r²SCAN with HSE06 band edges predicts that Mn_In in ordered In0.5Al0.5P (#115) (best-case growth conditions for incorporation, μ_Mn = -0.71 eV and μ_In = -0.25 eV with the elemental standard states as zero) (remark: the defect may not keep this charge in a larger cell; not checked against measurements) has a formation energy with Fermi level at valence band top (charge +2) of 1.33 eV and a formation energy with Fermi level at valence band top (charge -2) of 4.56 eV.
r2SCAN predicts that Sc_Al-N_i in wurtzite AlN (#186) (Cs-symmetric defect, net charge 0) has a bond length N-N (at the defect) of 1.352 Å and a net spin moment of 1 μB.
r2SCAN gives V migration by the vacancy mechanism in AuAl2 (Fm-3m) (on Al's site, paired with a vacancy of Al, rich limits set by the pure elements or spontaneous vacancies, ignoring other compounds) (remark: this method missed its lab check; diffusion in real samples may be far faster) an activation energy of diffusion with equilibrium vacancies (Au-rich) of 2.01 eV and an activation energy of diffusion with equilibrium vacancies (Al-rich) of 2.74 eV.
ωB97X-D3(BJ) gives the product complex of the gas-phase protolysis Pt(CH3)3Cp + N2H4 → Pt(NH2NH)(CH3)3 + CpH (total electron spin 0) an entropy at 298 K and 1 bar relative to the separated reactants of -191.4 J/(mol K), a C-N distance (additional bond between the two reactants) of 4.12 Å, a C-N Mayer bond order (additional bond between the two reactants) of 0.13 and a total Hirshfeld charge on the first reactant's atoms of 0.07 e.
harmonic transition-state theory on r²SCAN+rVV10//rev-vdW-DF2 predicts that the reaction Al(CH3CH(CH2)CH3)2(acac)* → Al(CH3CH(CH2)CH3)2* + acac* on Al/Cu-terminated η2-CuAl(001) (axes b < c < a) (acac: acetylacetonate) (remark: the same calculation in rev-vdW-DF2 missed its lab check on barriers; only an estimate, as no saddle converged) has a log10 of the forward rate constant in s⁻¹ (200 °C) of -2.8, a log10 of the forward rate constant in s⁻¹ (300 °C) of 0.1, a log10 of the forward rate constant in s⁻¹ (400 °C) of 2.2, a log10 of the backward rate constant in s⁻¹ (300 °C, per site at unit coverages) of 5.2 and a log10 of the reaction probability per collision from the gas (300 °C) of 0.0.
LC-ωPBE-D3(BJ)/SMD//B3LYP-D4 predicts that the aqueous oxidation of the Si-Sb bond of SiF3-SbH2 (a cluster model of antimony-doped silicon) by peracetic acid (multistep oxidation in 1 M etchant with 3 extra explicit solvent waters) (remark: this method missed its lab check; the change with temperature is unreliable) has a log10 of the Eyring rate per bond in s⁻¹ (80 °C, 1 mol/L of etchant) of 2.2.
HSE06-D3(BJ)//r²SCAN+rVV10 gives the etch step *ZnF + *O + HF(g) + H2O(g) → *ZnF-F + *O-H + H2O(g), where F is shared with Zn and Zn (HF splitting its H-F bond over ZnF and O, with H2O as the proton's relay) on fluorinated wurtzite ZnO(10-10) with 11.9 F per nm² (initial Zn coordination: O at 1.88, O at 1.93, O at 1.99, F at 2.05 Å, lateral cell area 1.34 nm²) (remark: not checked against measurements; the surface is metastable, as it has a lower form) a co-adsorption energy of both molecules before reaction (negative if bound) of -1.32 eV, a reaction energy (from the separated reactants to the separated products) of -0.80 eV, a reaction energy (from the separated reactants to the adsorbed products, before desorption) of -1.72 eV and a desorption energy of the gaseous product of 0.92 eV.
PBEsol + non-self-consistent spin-orbit coupling on rescaled r²SCAN geometries gives a freestanding 0.42 nm thick membrane with (110) surface orientation, made of OsAl (#221) (number of atomic layers N = 2) a density of states at the Fermi level of 1.05 states/(eV atom).
PBEsol on r²SCAN geometries predicts that antimony replacing sulfur at the intrinsic stacking fault on the (111) plane in ZnS (#216) (q = -1) (remark: not checked against measurements) has a segregation energy (on the site nearest the fault plane, negative if bound, from the side of the polar fault on which the guest's energy is lower) of 0.012 eV and a segregation energy (on the lowest site near the fault, negative if bound, from the side of the polar fault on which the guest's energy is lower) of 0.005 eV.
PBEsol (partly with r²SCAN force constants) + T-matrix predicts that Au on In's site in bixbyite In2O3 (Ia-3) (S6-symmetric In site, charge +2) (remark: not checked against measurements; the defect's scattering is probably a little low; a charged defect's resonance can depend on the cell's size) has a lowest resonant phonon-scattering frequency (sharp or broad, from the scattering phase shifts) of 3.6 THz.
rev-vdW-DF2 gives an ordered monolayer of the phosphonic acid C11H23O3P (R-PO(OH)2 → RPO3H* + H*, R = undec-10-enyl, H* on a surface anion) on bare anatase TiO2(101) (2.58 molecules per nm², 1 per cell) (remark: this kind of calculation missed its lab check; such changes were mostly too negative) a change in work function on coating (the step in the vacuum level, with no band bending) of -1.26 eV.
HSE06 on r²SCAN geometries predicts that a Ga atom (bonded to 4 O; to 5 O without the defect; 3.75 Å from the defect) at an O vacancy (charge 0; the missing O was bonded to 2 Ga and 1 Zn; nearest metals Ga at 1.5 Å, Ga at 1.6 Å, Zn at 2.7 Å, Ga at 3.0 Å and Ga at 3.5 Å) in amorphous In-Ga-Zn oxide (In:Ga:Zn = 1:4:1) (remark: such values missed their lab check; a learned potential made the glass) has a quadrupole coupling C_Q of ⁷¹Ga of 21.3 MHz.
r²SCAN ΔSCF on r²SCAN+rVV10 geometries predicts that a surface O atom (bonded to Ru, and to Ti of the adsorbate; 0.8 Å above the adsorbate-free surface's top heavy atom) beside reacted TiBr4 (split into Br3Ti (on O and Ru) and Br (on Ru)) on (2×2)-O_hcp/Ru(0001) at θ_O = 0.25 (adsorbed at a surface density of 0.99 × 10¹⁴ per cm²) (remark: its lab check passed, but had no case like this; other products may be lower) has a core-level O 1s binding energy (from the Fermi level, calibrated to one measured line) of 529.70 eV.
r²SCAN+rVV10 gives the etch step (*O)3Si(CH3) + HF(g) + HF(g) → (*O)2SiF(CH3) + *OH + HF(g) (HF breaking the Si-O back bond, with a second HF as the proton's relay) on α-cristobalite SiO2(101) with 4.9 Si-CH3 per nm² (1.63 nm² cell) (remark: not checked against measurements; a better way to the gas may need less) a desorption energy of the gaseous product of 0.23 eV.
ωB97M-V/SMD//B3LYP-D4 predicts that the aqueous reaction Si(CH3)(OH)2-OH + H2O (Si–O cleavage, low-k organosilicate cluster model) (associative pathway in pure water, 3 extra explicit H2O) (remark: this method missed its lab check) has a Gibbs energy barrier at 25 °C (largest rise from the reactants or any minimum reached first) of 115.6 kJ/mol and a log10 of the Eyring rate per bond in s⁻¹ (25 °C, in pure water) of -7.5.
r2SCAN gives a Ga atom (bonded to 4 O; 3.71 Å from the defect) at an O vacancy holding two H (charge +2; as one H on metal and a hydroxyl; the missing O was bonded to 2 In and 1 Ga; nearest metals Ga at 1.8 Å, In at 2.3 Å, In at 2.9 Å, In at 3.7 Å and Ga at 3.7 Å) in amorphous In-Ga oxide (In:Ga = 1:1) (remark: not checked against measurements; a learned potential made the glass; without the cell's charged background, about 0.2 eV higher per unit of positive charge; with the core hole its sign may differ) an initial-state Ga 1s binding-energy shift (relative to its element's mean in the defect-free film) of -0.14 eV and an initial-state Ga 1s binding-energy shift (relative to the same atom without the defect) of -0.06 eV.